Computed values

Within r2SCAN+rVV10, PbInS₂Br (P2₁/m, No. 11) is found to have an electron mass (at 5° from c) of 0.25 m_e, an electron mass (at 5° from the normal to the bc plane) of 0.70 m_e and an electron mass (along b) of 0.81 m_e.
KBa₂P₅ (Cmc2₁, No. 36) was studied in r2SCAN+rVV10, where its hole mass (along a) equals 0.52 m_e, its hole mass (along b) equals 0.55 m_e and its hole mass (along c) equals 4.2 m_e.
Rb₂TcBrCl₅ (I4mm, No. 107) was studied in r2SCAN+rVV10, where its mean Bader charge (Rb) equals 0.88 e, its mean Bader charge (Tc) equals 1.67 e, its mean Bader charge (Br) equals -0.50 e and its mean Bader charge (Cl) equals -0.58 e.
Within r²SCAN, SrHCl (P4/nmm, No. 129) is found to have an electrons per atom (filled shells, H 1s) of 1.7, a band centre from the valence band top (filled shells, H 1s) of -0.43 eV, an electrons per atom (filled shells, Cl 3p) of 5.8 and a band centre from the valence band top (filled shells, Cl 3p) of -2.47 eV.
Within r²SCAN, LaHf₂Co₉ (R3̄m, No. 166) is found to have a density of 10.2 g/cm³.
CsSn2Cl5 (I4/mcm) was studied in r2SCAN+rVV10, where its distance to the next valence band equals 0.00 eV.
Ca₂Ir₃AuGe₄ (P4̄m2, No. 115) was studied in r²SCAN, where its unscreened plasma energy of free electrons equals 3.95 eV, its least unscreened plasma energy over polarisations equals 2.49 eV, its lowest plasmon equals 16.82 eV, its plasmonic quality −ε1/ε2 at 633 nm equals 1.0, its sunlight absorbed by an opaque piece equals 35 % and its daylight through a 10 nm film equals 41 %.
Within HSE, Rb2K3S3 (I4/m) is found to have a calculated band gap of 2.7 eV.
RbAg₂VS₄ (Ama2, No. 40) was studied in r2SCAN+rVV10, where its electron mass (along c) equals 3.2 m_e, its electron mass (along a) equals 6.0 m_e and its electron mass (along b) equals 8.2 m_e.
Zr₆Bi₂P (P6̄2m, No. 189) was studied in r²SCAN, where its mean Bader charge (Zr) equals 0.90 e, its mean Bader charge (Bi) equals -1.63 e and its mean Bader charge (P) equals -2.16 e.
Within r²SCAN, Y₃Cu₈Zn₃ (Immm, No. 71) is found to have a mean Bader charge (Y) of 1.70 e, a mean Bader charge (Cu) of -0.57 e and a mean Bader charge (Zn) of -0.18 e.
CsHBrCl (Ima2, No. 46) was studied in r2SCAN+rVV10 shifted to the HSE06 gap, where its refractive index at long wavelengths equals 1.66, its electronic permittivity equals 2.75, its refractive index at 589 nm equals 1.68, its birefringence at long wavelengths equals 0.095, its birefringence at 589 nm equals 0.103 and its Abbe number equals 40.
Ho₂HfS₅ (Pnma, No. 62) was studied in r²SCAN, where its electron mass (along b) equals 0.48 m_e, its electron mass (along c) equals 0.84 m_e and its electron mass (along a) equals 1.2 m_e.
CaBi₃ (P1̄, No. 2) was studied in r2SCAN+rVV10, where its field gradient Vzz (Ca) equals 0.90 ×10²¹ V/m², its field gradient's asymmetry (Ca) equals 0.84, its quadrupole coupling size (Ca) equals 0.890 MHz and its highest NQR line (Ca) equals 0.176 MHz.
Within r2SCAN+rVV10, TlRuO4Cl (C2/m) is found to have a hole density of states mass of 4.3 m_e, an effective density of valence states at 300 K of 2.2e+20 per cm³ and a distance to the next valence band of 0.39 eV.
Within r²SCAN, TiTaN (P4/mmm, No. 123) is found to have a wavelength (dip in reflectance) of 510 nm and a reflectance (dip in reflectance) of 48 %.
Within r²SCAN, TlVO₂F₂ (P2₁/m, No. 11) is found to have an electron mass (along b) of 0.77 m_e.
Ca2AuP (Fm-3m) was studied in r²SCAN, where its bulk over shear modulus equals 1.77, its longitudinal sound speed equals 4.28 km/s, its transverse sound speed equals 2.43 km/s, its mean sound speed equals 2.70 km/s, its Debye temperature equals 285 K and its minimum lattice thermal conductivity equals 0.64 W/(m K).
Within r2SCAN+rVV10, C₆H₄CdN₄S₂ (P2₁/m, No. 11) is found to have a hole mass (at 10° from the normal to the bc plane) of 1.2 m_e, a hole mass (along b) of 2.7 m_e and a hole mass (at 10° from c) of 9.8 m_e.
Within r²SCAN, La2RhGa (P21/m) is found to have an interband ε2 (3 eV) of 15 and an interband ε2 (5 eV) of 6.6.
Within r2SCAN+rVV10 shifted to the HSE06 gap, YCuSnTe₃ (Cmcm, No. 63) is found to have a refractive index at 589 nm (along a) of 5.55, a refractive index at 589 nm (along b) of 5.00 and a refractive index at 589 nm (along c) of 4.79.
Mg₅Ag₄Zn₂ (P1̄, No. 2) was studied in r²SCAN, where its nearest neighbours (Ag–Zn) equals 2.63 Å and its nearest neighbours (Mg–Ag) equals 2.77 Å.
RbInSnF6 (P312) was studied in r2SCAN shifted to the HSE06 gap, where its refractive index at 589 nm (across c) equals 1.59 and its refractive index at 589 nm (along c) equals 1.54.
Within r2SCAN+rVV10, Rb₃ScCl₆ (Fm3̄m, No. 225) is found to have a nearest neighbours (Sc–Cl) of 2.47 Å and a nearest neighbours (Rb–Cl) of 3.01 Å.